Computed values

[HSE06-D3(BJ)//r2SCAN+rVV10] α-cristobalite SiO2(101) with 4.9 single silanols per nm², etch step (*CH2)2(*O)SiF + HF(g) + NH3(g) → (*CH2)(*O)SiF2 + *CH3 + NH3(g) (HF breaking the Si-C back bond, with NH3 as the proton's relay; CH2 in place of two of the site's O neighbours), 1.63 nm² cell (remark: r2SCAN+rVV10 missed its lab check on barriers; a higher saddle may lie on the way; the saddle covers only a later part of the step): activation barrier relative to the adsorbed state = 2.08 eV, transition-state energy relative to the separated reactants = 0.57 eV